Calculated properties

Compound, Case, Theory, Remark, Result
AbBcBbA BcCaCcB-stacked bilayer MoSi2N4 with parallel layer orientation, "under +2% biaxial strain, stacking listed bottom to top, anions in uppercase", rev-vdW-DF2 with spin-orbit coupling, not checked against measurements, difference in mean electrostatic potential at the atomic sites (upper layer minus lower) 165.9 mV
reaction SiH3CH3* → CH3* + SiH3* on Ru/Si-terminated CsCl-type RuSi(110) precovered with 3.1 PF3 per nm², 0.97 nm² surface supercell, rev-vdW-DF2, not checked against measurements; it may split as it lands, ΔrE for separately adsorbed species 0.55 eV
"indium zinc oxide (amorphous, 1 In per 1 Zn)", "O atom (bonded to 2 In and 1 Zn; 3.12 Å from the defect) at an O vacancy with one H 3.4 Å away (charge -1; as H on metal; the missing O was bonded to 3 In and 1 Zn; the metals nearest to the vacant site are Zn at 1.6 Å, In at 1.9 Å, In at 1.9 Å, In at 2.8 Å and In at 3.4 Å)", r2SCAN, "such values missed their lab check; a learned potential made the glass; it may ionize in a larger cell; metals trap two of the electrons, and in HSE06 such forms are almost never as stable as charge +1", ¹⁷O QCC (C_Q) -6.04 MHz; quadrupolar asymmetry parameter ηQ 0.87
atomic B adlayer on Ir(100), 1.19 nm² surface supercell, rev-vdW-DF2, -, Φ(θ = 0.8 nm⁻²) 5.84 eV; average net Bader charge on each adsorbate at 0.8 nm^-2 0.20 e; Φ(θ = 2.5 nm⁻²) 5.90 eV; average net Bader charge on each adsorbate at 2.5 nm^-2 0.20 e; Φ(θ = 5.0 nm⁻²) 5.85 eV; average net Bader charge on each adsorbate at 5.0 nm^-2 0.20 e